DFT results

Compound, Case, Functional, Remark, Mean phonon-defect scattering rate τ⁻¹ at a frequency of 0.5 THz [ns⁻¹], Mean phonon-defect scattering rate τ⁻¹ at a frequency of 1 THz [ns⁻¹], Mean phonon-defect scattering rate τ⁻¹ at a frequency of 1.5 THz [ns⁻¹], Mean phonon-defect scattering rate τ⁻¹ at a frequency of 2 THz [ns⁻¹], Mean phonon-defect scattering rate τ⁻¹ at a frequency of 3 THz [ns⁻¹]
InP, "calcium dopant on an indium site (Ca_In), defect charge -1, concentration 1e20 cm⁻³, carrier-phonon scattering not included", PBEsol (partly with r2SCAN force constants) + T-matrix and Boltzmann transport, the same calculation in r2SCAN missed its lab check on dopants that give free carriers; the defect's scattering is probably a little low, 0.25, 7.5, 83, 42, 8.2